{"formula": "B-Ta2O5", "sg": "C2/c", "case": "interstitial Cr", "xc": "G₀W₀@r2SCAN + r2SCAN relaxation energies", "remark": "a lower state may be missing; less sure for a partly filled d or f shell; a charge may not be stable; the host's gap is unsure; not converged with the cell's size; not checked against measurements", "ε(1+/0) − Ev [eV]": 4.12}
{"formula": "adsorbed Pd atom (Pd_ad) on free-standing monolayer 1T-SnS2", "xc": "r2SCAN+rVV10", "remark": "such values missed their lab check", "ε(2+/1+) − Ev [eV]": -0.09, "Ec − ε(2+/1+) [eV]": 2.04, "absolute (+2/+1) transition level (vacuum level = 0) [eV]": -7.20, "ε(1+/0) − Ev [eV]": 0.60, "Ec − ε(1+/0) [eV]": 1.35, "absolute (+1/0) transition level (vacuum level = 0) [eV]": -6.51}
{"formula": "β-N4Si3", "sg": "P63/m", "case": "Pb substitutional on Si, ground-state configuration in each charge state", "xc": "r²SCAN", "remark": "not checked against measurements", "ε(0/2-) − Ev [eV]": 2.45, "pressure coefficient of the energy separation from the VBM up to the (0/-2) level [meV/GPa]": -9, "linear pressure coefficient of E_CBM − ε(0/-2) [meV/GPa]": 23}
{"formula": "zircon-type O4SiZr", "case": "Sb substitutional on Zr", "xc": "G₀W₀@r2SCAN + r2SCAN relaxation energies", "remark": "the host's gap may be too narrow; not converged with the cell's size; not checked against measurements", "ε(1+/1-) − Ev [eV]": 3.36}